[r²SCAN+rVV10] bare β-Si3N4 (0001) surface, surface N atom (bonded to 2 Si, and to Si of the adsorbate; 0.2 Å below the adsorbate-free surface's top heavy atom) beside the adsorbed product of the step SiCl3* → SiCl2* + Cl* (earlier: Si2Cl6 dissociates at its bond to SiCl3; SiCl3 = trichlorosilyl), 0.67 nm⁻² coverage (remark: the surface is metastable, as it has a lower form; the product may have lower forms): shortest bond length N-Si = 1.68 Å, longest bond length N-Si = 1.76 Å, bond length N-Si (to the adsorbate) = 1.99 Å